Calculated properties

| Crystal | Symmetry | Case | Theory | Remark | Result |
|---|---|---|---|---|---|
| ordered InP0.5Sb0.5 | I-42d | - | mBJ | - | hole mass (harmonic mean over directions) 0.149 m_e |
| Ba8Au2P2TeSeS2 | Pm | - | DFT-r2SCAN | - | hole mass (harmonic mean over directions) 0.633 m_e; energy of mixing from Ba4AuPSeS and Ba4AuPTeS in the Pm structure -11.16 meV/atom |
| B4TeSe3S4 | P1 | - | r2SCAN+D3(BJ) | - | hole mass (harmonic mean over directions) 0.748 m_e |
| AgHS | Aem2 | sheet, 2 layers | r2SCAN+D3(BJ) | - | hole mass (harmonic mean over directions) 0.425 m_e |
| InAlTe3 | Cmc21 | - | rVV10 | doubtful: the gap is so narrow that the bands may be inverted | hole mass (harmonic mean over directions) 0.444 m_e |
| SrLa2SnO6 | R3 | - | DFT-PBEsol | doubtful | hole mass (harmonic mean over directions) 2.481 m_e |
| BaAl2S4 | Cccm | - | DFT-PBEsol | - | hole mass (harmonic mean over directions) 0.801 m_e; shear modulus (Hill average) 19.80 GPa; Young's modulus (Hill average) 50.26 GPa; Poisson's ratio (Hill average) 0.269; longitudinal speed of sound in a polycrystal 4.542 km/s; transverse speed of sound in a polycrystal 2.553 km/s |
| Pb5SSe3Te | I4mm | - | TPSS | - | hole mass (harmonic mean over directions) 0.342 m_e |